shorted capacitor of wurtzite Al0.67Sc0.33N (0001) on Pt(111) and under Hf-ended HfN(111), 8 cation planes thick, ordered alloy with zigzag chains of the rarer cation, fcc Pt and rock-salt HfN strained to fit the film, abrupt single-domain model, polarized away from the top interface
functional: RPBE on r2SCAN+rVV10 geometries
remark: not checked against measurements
out-of-plane internal field E_int in the film (positive if parallel to the polarization): 7.1 MV/cm

α-quartz SiO2(0001) with 9.7 geminal silanols per nm², ordered monolayer of the aminosilane C11H19NSi (O-H* + R-SiMe2(NMe2) → O-SiMe2R* + HNMe2, R = benzyl)
functional: r2SCAN+rVV10 on rev-vdW-DF2 geometries
remark: not checked against measurements; a small difference, which magnifies errors
reaction energy per additional molecule as coverage goes from 1.95 to 2.44 nm⁻² (negative if favourable): -1.1 eV
reaction energy per additional molecule as coverage goes from 2.44 to 3.25 nm⁻² (negative if favourable): 0.7 eV

2H-phase WSe2 (P63/mmc) with 2.08% S-for-Se substitution (dopant concentration 6.7×10²⁰ cm⁻³), bulk layered crystal, periodic array of neutral dopants, at the undoped r2SCAN+rVV10 lattice, no spin-orbit coupling
functional: LAK on r2SCAN+rVV10 geometries
remark: not checked against measurements
folding-corrected conduction band slope dE/dk relative to the undoped band's, at the energy one electron per dopant would fill up to: 0.99
spectral weight of the unfolded conduction band at the hypothetical EF for n = N_dopant: 100 %
S character of the conduction band at the Fermi level corresponding to one electron per dopant: 0.4 %
projected weight of the undoped conduction band on the atom to be replaced, at the level one electron per dopant would reach: 0.5 %

non-crystalline In2O3, O atom (of a hydroxyl; neighbours In at 2.23 Å (which has 7 O), In at 2.24 Å (6 O), In at 2.52 Å (5 O); H at 0.967 Å; 0.97 Å from the defect) at interstitial H (charge -1; as a hydroxyl; nearest metals In at 2.5 Å, In at 2.7 Å, In at 2.9 Å, In at 2.9 Å and In at 3.1 Å)
functional: LAK ΔSCF on r2SCAN geometries
remark: a learned potential made the glass; the structure isn't a minimum in HSE06; it may ionize in a larger cell; metals trap two of the electrons, and in HSE06 such forms are almost never as stable as charge +1; without the cell's charged background, about 0.2 eV higher per unit of positive charge
ΔBE(O 1s) relative to the O mean in the defect-free film: 1.16 eV

gaseous MoCl(CO)3, name: tricarbonylchloromolybdenum
functional: binary-encounter-Bethe (BEB) theory on G0W0 levels//ωB97X-D3(BJ)
remark: not checked against measurements
maximum total electron-impact ionization cross section: 17.7 Å²
electron energy at the ionization cross section maximum: 81 eV

wurtzite GaN [P63mc], B on Ga's site next to Mn on Ga's site, charge +1, spin 3/2, about C1 symmetry, nucleus: N with 1 Mn at 1.88 Å and 3 Ga at 2.00 to 2.01 Å, 1.88 Å from the atom with the most spin
functional: r2SCAN on HSE06 geometries
¹⁴N quadrupole coupling constant e²qQ/h: 1.18 MHz
atomic spin population (Voronoi partitioning): -0.043 electrons

aqueous-phase silicon–nitrogen bond hydrolysis assisted by NH3 in silicon nitride modeled as the Si(NH2)(OH)2-NHSiH3 cluster, 3 further explicit waters, etchant at 1 mol/L, associative path
functional: PBE0-D3(BJ)/SMD//B3LYP-D4
remark: this method missed its lab check
relative Gibbs energy of the pre-reactive complex (25 °C, separated reactants as zero): 16.0 kJ/mol
first transition-state free energy with respect to infinitely separated reactants (silicon–oxygen bond formation and hydrogen transfer, 25 °C): 49.7 kJ/mol
Gibbs free energy at 25 °C of adduct intermediate Int1 referenced to the infinitely separated reactants: 21.1 kJ/mol
Gibbs free energy of the second intermediate (adduct) relative to the separated reactants at 25 °C: 0.1 kJ/mol
relative Gibbs energy of the third transition state (hydrogen transfer, 25 °C, separated reactants = 0): 34.7 kJ/mol
G(INT3, adduct) − G(separated reactants) at 25 °C: 30.7 kJ/mol

gallium monoarsenide (GaAs), sulfur dopant on an arsenic site neighboring an oxygen dopant on an arsenic site, charge +1, spin 1/2, about Cs symmetry
functional: HSE06 hybrid DFT
remark: this charge is never the stable one
total net spin on arsenic atoms: 0.29 electrons
total net spin on gallium atoms: 0.57 electrons
total net spin on oxygen atoms: 0.08 electrons
total net spin on sulfur atoms: 0.06 electrons

deposition reaction Co2(CO)8 + SiH2Cl2 → Co2Si + 8 CO + 2 HCl (solid Co2Si, all other species gaseous)
functional: RPBE//rev-vdW-DF2
remark: this method missed its lab check, putting depositions too far uphill
ΔEel for the reaction: 5.54 eV
Gibbs free energy change at 200 °C for gaseous reactants and products each at 1 bar: -0.34 eV
Gibbs free energy change at 300 °C for gaseous reactants and products each at 1 bar: -1.46 eV
Gibbs free energy change at 400 °C for gaseous reactants and products each at 1 bar: -2.56 eV

interstitial O near the interface of amorphous ZrO2 on amorphous Al2O3, 1.5 Å into the amorphous Al2O3 from interface 1, bonded to 1 Al + 3 Zr at charge +2, bonded to 3 Al + 1 Zr at charge -2
functional: HSE06 hybrid DFT
remark: one site in one model
spin-only total magnetic moment of the supercell, charge state -1: 1 Bohr magnetons
nearest-neighbor distance of the O atom, to Al, charge state -1: 1.971 Å
atomic charge of O in the intrinsic atomic orbital basis, charge state -1: -0.48 e
peak single-atom spin from Hirshfeld population analysis, on O, in the -1 charge state: 0.77 Bohr magnetons

polar orthorhombic (Pca21) Hf0.5Zr0.5O2 with Ga on 3.12% of the cation sites and F on 1.56% of the anion sites, stress-free, one quasi-random Zr16Hf15GaO63F cell
functional: DFT-LDA
mean static relative permittivity at constant strain: 22.9
κ along the long axis a (static, fixed strain): 20.4
static dielectric constant along b at fixed strain: 24.8
static dielectric constant parallel to the polarization axis c at constant strain: 23.6

thermal ALD of Mo2N on Mo/N-terminated β-Mo2N(001) from Mo((CH3)3CN)2(N(CH3)2)2, then NH3, doses: 10 Pa for 2 s then 100 Pa for 10 s, with 5 s purges
functional: a mean-field microkinetic model on optB88-vdW//rev-vdW-DF2 (worse than guessing on published processes)
remark: this model missed its lab check; the model lacks some of a nitride's states, so a lack of growth may be false; the model has no sink for the precursor's carbon, so any that stays limits growth; saturation is unsure, as dense layers rebuild the surface; no growth of Mo2N, with solid C favoured; that may be false, as this functional puts deposition too far uphill
net growth per cycle (GPC) of Mo at 400 °C: 0.11 atoms/nm²
net growth per cycle (GPC) of N at 400 °C: 0.11 atoms/nm²